Simulation summary

r2SCAN run on orthorhombic ordered TaMo₁.₅W₁.₅ [#59], 2 + 2 superlattice finished: mean distance from W to its 8 nearest neighbours = 2.764 Å